{"formula": "YSc6GaN8", "sg": "Pmm2", "case": "neutral Sc vacancy (site 2 of 6), 32-atom cell, from the pure elements", "xc": "HSE06 hybrid DFT", "remark": "doubtful: it includes the strain energy of another functional's geometry", "energy of formation [eV]": 11.23}
{"formula": "CaPd6Cu6", "sg": "C2/m, no. 12", "case": "V(Cu)⁰ center (site 1 of 2), 26-atom supercell, referenced to the pure elements", "xc": "HSE06 hybrid DFT", "remark": "doubtful: it includes the strain energy of another functional's geometry", "energy of formation [eV]": 1.17}
{"formula": "Pb4SSeTe2", "sg": "Pm, no. 6", "case": "S(Se)⁰ center, 32-atom supercell, referenced to the pure elements", "xc": "vdW-DF2", "remark": "doubtful: it includes the strain energy of another functional's geometry", "energy of formation [eV]": -0.29}
{"formula": "ordered Cd0.5Zn0.5Se", "sg": "I-42d, no. 122", "case": "Se(i)⁰ center, 32-atom supercell, referenced to the pure elements", "xc": "DFT-LDA", "remark": "doubtful: it includes the strain energy of another functional's geometry", "energy of formation [eV]": 1.23}
{"formula": "Ba2AgZn3In4", "sg": "P-4m2, no. 115", "case": "In(Zn)⁰ center (5-fold site), 30-atom supercell, referenced to the pure elements", "xc": "r2SCAN+D4", "energy of formation [eV]": -0.35}
{"formula": "Nb6C3N", "sg": "R3", "case": "neutral C vacancy (site 2 of 3), 40-atom cell, from the pure elements", "xc": "MS-PBEl", "remark": "doubtful: it includes the strain energy of another functional's geometry", "energy of formation [eV]": 1.39}
{"formula": "ordered W1.5Mo0.5C", "sg": "P2/m, no. 10", "case": "V(C)⁰ center (site 3 of 4), 36-atom supercell, referenced to the pure elements", "xc": "DFT (PBEsol)", "energy of formation [eV]": 0.80}
{"formula": "Ca2In8Ga", "sg": "P4/mmm, no. 123", "case": "V(In)⁰ center (site 2 of 3), 33-atom supercell, referenced to the pure elements", "xc": "r2SCAN meta-GGA", "energy of formation [eV]": 0.77}